Simulation summary

The O_{N} defect in Ga3AlN3P (R3m, no. 160) (1 out of 12) was studied in r2SCAN meta-GGA (remark: doubtful), where its net spin moment of the cell equals 0.037 μB and its largest spin moment on one atom equals 0.003 μB.
Within SCAN+rVV10, the (11-20) surface of InAl3P2Sb2 (P3m1) (6.3 Å film) is found to have a calculated band gap of 0.86 eV.
Within r2SCAN+rVV10, the (110) facet of OsAl (Pm-3m, no. 221) (t_film = 8.5 Å) (remark: doubtful: it includes the strain energy of another functional's geometry) is found to have a surface energy of 2.91 J/m2.
The La_{Sc} defect (9-fold site) in Sc6Ru5Sn (C2/m, no. 12) (1 out of 12) was studied in r2SCAN meta-GGA, where its substitution energy equals 1.71 eV.
The Si_{Ga} defect (5-fold site) in Ba2CuGa3Al4 (C222, no. 21) (1 out of 9) was studied in r2SCAN meta-GGA, where its density of states within about 0.4 eV of the Fermi level equals 0.325 states/eV per atom.
The Pd_{Mg} defect in wurtzite-derived Mg2PN3 (1 out of 12) was studied in SevenNet-0+D3(BJ) (machine-learned potential), where its substitution energy equals 3.79 eV.
Within DFT (PBEsol), the (010) facet of Ti6WAl5 (Cmmm, no. 65) (t_film = 6.2 Å) is found to have a density of states within about 0.2 eV of the Fermi level of 1.366 states/eV per atom.
Within MS0, In substituting for Pb in PbS (P63/mmc) (1 in 18) (remark: doubtful: it includes the strain energy of another functional's geometry) is found to have a substitution energy of 0.55 eV.
Within DFT-LDA, the (100) surface of LiSr2RuO6 (I4/m) (8.2 Å film) is found to have a net moment of 0.07 μB/atom.
CaAu4Al8 (I4/mmm, no. 139) was studied in DFT (PBEsol), where its density of states within about 0.4 eV of the Fermi level equals 0.290 states/eV per atom.
Fe2Ir (C2/m, no. 12) was studied in r2SCAN meta-GGA, where its volume equals 12.9 Å³/atom.
ordered Mg0.5Cd0.5Te (Pmn2_1, no. 31) was studied in MACE-MPA-0 (machine-learned potential), where its volume equals 35.8 Å³/atom.
Within DFT-LDA, AlB4N5 (I-4, no. 82) is found to have a calculated widest gap near the Fermi level of 3.880 eV and a calculated gap between filled and empty levels of 3.880 eV.
Within WC, the neutral Vac_{Te} defect (site 1 of 2) in ordered ZnS0.25Se0.25Te0.5 (I-4, no. 82) (32-atom supercell, referenced to the pure elements) (remark: doubtful: it includes the strain energy of another functional's geometry) is found to have a defect formation energy of 3.16 eV.
Within HISS+SOC, the (110) facet of chalcopyrite Ga0.5Al0.5As (I-42d, no. 122) (t_film = 6.0 Å) is found to have a calculated smallest direct gap of 1.273 eV.
Within PET-OMat-S (machine-learned potential), the Ag_{Cd} defect (site 1 of 3) in Mg2Cd3ZnS6 (P3m1, no. 156) (1 out of 12) is found to have a substitution energy of 1.49 eV.